Simulation summary

According to r2SCAN, Ta2NiRuB4 (Cm) has a mean atomic volume of 10.2 Å^3/atom.

According to ensemble Monte Carlo (on r²SCAN's valleys corrected by HSE06), Li3InP2 (P4_2/nmc) has an electron drift velocity under an applied field of 100 kV/cm of 1.39 10⁷ cm/s.

At the PBEsol level, the (100) surface of Be2Ge5N8 (P21/m) shows a surface energy σ of 1.16 J/m^2.

At the r²SCAN+rVV10 level, Tl2In4GeSe8 (P4) shows a crystal density of 6.33 g/cm3 and a cohesive energy of 3.27 eV/atom.